Calculated properties

| Compound | Space group | Case | Method | Remark | Result |
|---|---|---|---|---|---|
| Ga₂Mg₂Se₂S₃ | P-3m1, no. 164 | - | G0W0 from r²SCAN (with r²SCAN's spin-orbit coupling added) | - | theoretical least direct gap by G0W0 with spin-orbit coupling 3.01 eV; theoretical excess of the least direct gap over the band gap by G0W0 with spin-orbit coupling 0.00 eV |
| CdAuPd₄ | C2/m, no. 12 | - | r2SCAN | - | shear modulus 48 GPa; Young's modulus 131 GPa |
| La2SnTe | R-3m | temperature: 300 | HSE06 | without scattering by electrons; metallic, and in good metals electrons carry most of the heat; the lattice part leaves out scattering by electrons, so may be too high | lattice thermal conductivity in its best direction at 300 K by the Boltzmann equation in HSE06 13.55 W/(m K); mean lattice thermal conductivity with one isotope of each element at 300 K by the Boltzmann equation in HSE06 13.90 W/(m K); lattice thermal conductivity along a at 300 K by the Boltzmann equation in HSE06 13.55 W/(m K); lattice thermal conductivity along b at 300 K by the Boltzmann equation in HSE06 13.55 W/(m K); lattice thermal conductivity along c at 300 K by the Boltzmann equation in HSE06 12.84 W/(m K) |
| ilmenite-type MnMgO₃ | - | - | r²SCAN+U | - | lowest optical vibration 261 cm⁻¹ |
| Zr₂HfC₃ | P-3m1, no. 164 | - | r2SCAN | - | density 8.54 g/cm³; energy above competing phases 3 meV/atom; states at Fermi level 0.13 per eV per atom |
| ordered Mg₀.₅Hg₀.₅S | P-4m2, no. 115 | - | phonons at Γ and the response to a field (r²SCAN) | - | static permittivity, as AMSET was given it 12.2; polar phonon's effective energy 24 meV |
| CaAg2GeSe4 | I222 | - | r²SCAN+rVV10 | - | formation energy -0.71 eV/atom |
| NbTi₅C₃ | C2/m, no. 12 | - | PBEsol | - | shear modulus 67 GPa; Young's modulus 175 GPa |
| Ga₄CdBaO₈ | Imm2, no. 44 | - | at 0 K, r²SCAN | - | largest clamped Pockels coefficient r 1.32 pm/V; largest clamped n³r over the permittivity along the field 0.84 pm/V; clamped n³r in the best direction 9.2 pm/V |
| Ac2O3 | P-3m1 | temperature: 300 | Boltzmann equation in PET-OMat, on a structure that the potential relaxed and DFT didn't | - | mean lattice thermal conductivity at 300 K by the Boltzmann equation in a learned potential 2.67 W/(m K); lattice thermal conductivity in its best direction at 300 K by the Boltzmann equation in a learned potential 2.86 W/(m K); lattice thermal conductivity in its worst direction at 300 K by the Boltzmann equation in a learned potential 2.29 W/(m K); ratio of the best direction's lattice thermal conductivity to the worst's at 300 K by the Boltzmann equation in a learned potential 1.25; mean lattice thermal conductivity with one isotope of each element at 300 K by the Boltzmann equation in a learned potential 2.68 W/(m K); mean width of the phonons, as a share of their frequency, at 300 K by the Boltzmann equation in a learned potential 4.79 % |
| TiZr₂C₂ | C2/m, no. 12 | - | r2SCAN | - | volume 14.6 Å³/atom |
| SnMgTl₂Te₄ | I-42m, no. 121 | - | r²SCAN+rVV10 | - | shear modulus 15 GPa; Young's modulus 37 GPa |